Computed values

the aqueous reaction H3PO4 + Sc(OH)2(OScF2(H2O))(H2O) → ScF2(OP(O)(OH)2)(H2O) + Sc(OH)3(H2O), undissociated molecules at 1 mol/L in pure water, no explicit solvent by ωB97M-V/C-PCM//B3LYP-D4 (remark: checked against only a few measurements) => reaction free energy at 25 °C -3.6 kJ mol⁻¹
HF + Cd(OH)(SeH)(H$_{2}$O)$_{2}$ → CdF(OH)(H$_{2}$O)$_{2}$ + SeH$_{2}$ (in water), 1 mol dm⁻³ in pure water, undissociated forms, no explicit solvent by ωB97M-V/SMD//B3LYP-D4 (remark: checked against only a few measurements; the continuum hydrates HF too weakly) => reaction free energy at 25 °C 41.1 kJ mol⁻¹, change in electronic energy on reaction 51.9 kJ mol⁻¹
H2O2 + AlCl2(AsH2)(H2O) reaction yielding H2O + AlCl2(OAsH2)(H2O) in water, 1 M undissociated species in pure water, implicit solvent only by DLPNO-CCSD(T)/CBS//B3LYP-D4 plus ωB97M-V/SMD solvation (remark: checked against only a few measurements) => reaction free energy at 25 °C -402.1 kJ mol⁻¹
HF + SiF$_{3}$(SiH$_{2}$SiH$_{3}$) → SiF$_{4}$ + Si$_{2}$H$_{6}$ (in water), 1 mol dm⁻³ in pure water, undissociated forms, no explicit solvent by ωB97M-V/C-PCM//B3LYP-D4 (remark: checked against only a few measurements) => reaction free energy at 25 °C -131.1 kJ mol⁻¹